Calculated properties

Q: What does GGA-PBE give for LiB3N6 in P31m?
A: The volume is 13.2 Å³/atom.

Q: What does r2SCAN+rVV10 give for FeAlO₄H in C2/m?
A: The density is 4.32 g/cm³ and the cohesive energy is 5.22 eV/atom.